Simulation summary

AgBS2 (space group C2/m, monoclinic); HSE06; wavenumber of the lowest-lying optical phonon at the Brillouin zone centre (negative if imaginary) 67.59 1/cm
SnMg2Ge2O8 (space group C2/m, monoclinic); HSE06; calculated energy band gap 4.65 eV
ordered SnSe0.5S0.5 (space group Pmc21, orthorhombic); HSE06; calculated energy band gap 0.89 eV
ordered In0.2Al0.8P0.6As0.4 (space group I-4m2, tetragonal); LDA; wavenumber of the lowest-lying optical phonon at the Brillouin zone centre (negative if imaginary) 55.01 1/cm